Calculated properties

Q: What does LDA give for Hf2ZrPt2Se10 (hafnium zirconium platinum selenide) (Cm) (remark: doubtful: it includes the strain energy of another functional's geometry)?
A: The E_mix (ref. Hf3Pt2Se10 and Zr3Pt2Se10, both C2/m) is -0.523 meV/atom.